Simulation summary

rVV10 run on SnBiSbS4 (space group R3m), sheet, 2 layers finished: cleavage energy = 0.37 J/m2
r²SCAN+D3(BJ) run on ZrSn2S6 (space group No. 12), sheet, 2 layers finished: cleavage energy = 0.30 J/m2
PBE+D3(BJ) run on TaMoS4 (space group Pm), sheet, 1 layer finished: cleavage energy = 0.59 J/m2
PET-OMAD-S+D3(BJ) (machine-learned potential) run on HfSnS2Se2 (space group No. 10), sheet, 2 layers finished: cleavage energy = 0.60 J/m2
LDA run on alpha-SnSe (space group Pnma), sheet, 3 layers (remark: doubtful) finished: cleavage energy = 0.43 J/m2
LDA run on SnSSe (space group No. 12), sheet, 2 layers finished: cleavage energy = 0.21 J/m2
LDA run on gallium(II) sulfide (GaS) (space group No. 187), sheet, 4 layers finished: cleavage energy = 0.17 J/m2
r²SCAN+D3(BJ) run on InSbSTe2 (space group No. 160), sheet, 1 layer finished: cleavage energy = 0.35 J/m2
PBE+D3(BJ) run on ZrSnS2Se2 (space group No. 8), sheet, 1 layer finished: cleavage energy = 0.37 J/m2
r²SCAN+rVV10 run on 3R-WS2 (space group R3m), sheet, 2 layers finished: cleavage energy = 0.37 J/m2
rVV10 run on 1T-PtSe2 (space group P-3m1), sheet, 1 layer finished: cleavage energy = 0.51 J/m2
PBEsol+D3 run on BiSbSe3 (space group No. 160), sheet, 2 layers finished: cleavage energy = 0.56 J/m2